DFT results

When the gas-phase dissociation SbH2(vinyl) → SbH(vinyl) + H is calculated with ωB97M-V//ωB97X-D3(BJ) (remark: not checked against measurements), the bond dissociation energy at 0 K is 2.71 eV.

When the removal of one oxygen atom from an isolated FeOCl2 molecule to leave FeCl2 is calculated with B2GP-PLYP-D3(BJ)//ωB97X-D3(BJ) (remark: not checked against measurements; spin-contaminated), the bond dissociation energy at 0 K is 1.30 eV.

We ran B2GP-PLYP-D3(BJ)//ωB97X-D3(BJ) on the dissociation of gaseous V(SiH3)Cl3 into VCl3 and SiH3 (remark: not checked against measurements; spin-contaminated) and found that its bond dissociation energy at 0 K is 1.32 eV.

We ran B2GP-PLYP-D3(BJ)//ωB97X-D3(BJ) on the gas-phase dissociation ScH(NHMe)2 → ScH(NHMe) + NHMe (remark: not checked against measurements) and found that its bond dissociation energy at 0 K is 4.13 eV.

When the removal of one hydrogen atom from an isolated CHFBr2 molecule to leave CFBr2 is calculated with ωB97M-V//ωB97X-D3(BJ) (remark: not checked against measurements), the bond dissociation energy at 0 K is 4.12 eV.

We ran PBE0-D3(BJ)//ωB97X-D3(BJ) on the gas-phase dissociation AlMe2(CH2SiMe3) → AlMe(CH2SiMe3) + CH3 (remark: not checked against measurements) and found that its bond dissociation energy at 0 K is 3.39 eV.

When the removal of one chlorine atom from an isolated AlOCl molecule to leave AlO is calculated with CCSD(T)//ωB97X-D3(BJ) (remark: not checked against measurements), the bond dissociation energy at 0 K is 4.39 eV.

We ran ωB97M-V//ωB97X-D3(BJ) on the gas-phase dissociation TeH(NMe2) → TeH + NMe2 (remark: not checked against measurements) and found that its bond dissociation energy at 0 K is 1.61 eV.